Simulation summary

With revTPSS, we obtain for Rb4PdPtCl8 (space group I4/mmm) (remark: doubtful: it includes the strain energy of another functional's geometry) an alloy formation enthalpy from the P4/mmm parent compounds Rb2PtCl4 and Rb2PdCl4 of -0.399 meV/atom.